Computed values

When Ta3Ga (P4/mmm, no. 123) is calculated with DFT-HSE06, the calculated bandgap energy is 0.00 eV.
We ran DFT-r2SCAN on NaHgBiS4 (I-4, no. 82) and found that its electron band mass is 0.49 m_e.
When MgAg2SiSe4 (I-42m, no. 121) is calculated with DFT-r2SCAN, the D(E) averaged from about 0.2 eV below to about 0.2 eV above EF is 0.013 states/eV per atom.
We ran PET-OMat-S (machine-learned potential) on Rh3AuAl4 (P4/mmm, no. 123) and found that its bulk modulus B0 is 161 GPa.
We ran DD-r2SCANH on NaRbO2 (Imm2, no. 44) and found that its calculated lowest direct bandgap is 5.663 eV.
We ran DFT-r2SCAN on K3Lu3Se2S4 (C2/m, no. 12) and found that its hole conductivity effective mass (directional harmonic mean) is 0.502 m_e, its max. Γ phonon freq. (computed cell) is 267.4 cm-1 and its mixing energy relative to KLuSe2 and KLuS2 in the P-3m1 structure is 4.564 meV atom⁻¹.
We ran PBEsol on HSE06 bands+SOC on AlBN2 (R3m, no. 160) (+2.25% [1-100]/[0001] shear strain) and found that its direction-averaged μe at room temperature is 257.0 cm²/Vs.
In experiments on unstrained ZnTe (phase not stated), the band gap is 2.26 eV (300 K, direct; zincblende and wurtzite not distinguished). We ran DFT-HSE06 on ZnTe (zinc telluride) (P6_422, no. 181) (ε_[1-100] = -1.6%, uniaxial) and found that its calculated bandgap energy is 1.44 eV.
When GaCl2I (C2/m, no. 12) is calculated with CAM-B3LYP, the calculated lowest direct bandgap is 6.960 eV.
We ran SG4 on KNa2Au3Sb2 (R-3m, no. 166) and found that its isotropic shear modulus μ (Hill approximation) is 16.53 GPa, its polycrystalline Young's modulus (Hill) is 41.93 GPa, its second-order elastic constant C11 is 53.22 GPa, its second-order elastic constant C12 is 23.93 GPa, its second-order elastic constant C13 is 17.86 GPa and its second-order elastic constant C33 is 47.16 GPa.
We ran DFT-HSE06 on Y2SiS (P4/mmm, no. 123) (using the Y2SiSe cell parameters) and found that its D(E) averaged from about 0.2 eV below to about 0.2 eV above EF is 0.134 states/eV per atom.
When SrHgAsI (R-3m) is calculated with optB88-vdW, the isotropic shear modulus μ (Hill approximation) is 11.17 GPa, the polycrystalline Young's modulus (Hill) is 29.12 GPa, the second-order elastic constant C11 is 54.97 GPa, the second-order elastic constant C12 is 21.00 GPa, the second-order elastic constant C13 is 12.89 GPa and the second-order elastic constant C33 is 30.57 GPa.
In the lab, HgS (P3121) shows a band gap of 2.0 eV (red form). When HgS (R3m) is calculated with DFT-HSE06, the calculated bandgap energy is 0.44 eV.
We ran TM on Ti3Mn3IrRh2Sn3 (Imm2, no. 44) (remark: doubtful: the cell isn't fully relaxed) and found that its electron band mass is 1.92 m_e.
When Ca2Y4SO7 (R3m, no. 160) is calculated with DFT-r2SCAN, the calculated lowest direct bandgap is 3.978 eV.
We ran vdW-DF3-opt1 on MgZrCo (Cmcm, no. 63) and found that its volume is 18.0 Å3/atom.
We ran DFT (LDA) on CuAgCdGeS3Se (P1) and found that its E_f is -0.41 eV per atom.
When MgCdHgS3 (Cm, no. 8) is calculated with M06-2X, the calculated lowest direct bandgap is 4.376 eV.
When MgMnPt4Au2N2 (I4/mmm, no. 139) is calculated with DFT-PBEsol (remark: not the ground state), the second-order elastic constant C44 is 45.90 GPa and the maximum local spin moment is 2.978 Bohr magnetons.
When TiSiC2 (P-4m2, no. 115) is calculated with DFT-PBEsol, the second-order elastic constant C33 is 307.3 GPa, the second-order elastic constant C44 is 64.96 GPa, the Poisson's ratio (Hill) is 0.332, the longitudinal sound velocity vl (polycrystalline) is 8.996 km/s, the isotropic aggregate VS is 4.508 km/s and the Debye temperature from elastic constants is 665.2 K.
Measurements on MgSnO3 (phase not stated) find a static permittivity of 33 (ceramic, 293 K, at 1 MHz). When ilmenite-type magnesium metastannate is calculated with r2SCAN+D3(BJ), the static dielectric constant ε0 is 9.8.
We ran DFT-HSE06 on NbIrAgAl (F-43m, no. 216) (remark: without LO-TO splitting) and found that its highest phonon wavenumber at q = 0 (without LO–TO splitting) is 258 cm-1.
When K2TlCl3 (Immm, no. 71) is calculated with AK13, the calculated lowest direct bandgap is 5.723 eV.
When MgCd2HgSe4 (P3m1, no. 156) is calculated with r2SCAN-L, the volume is 28.7 Å3/atom.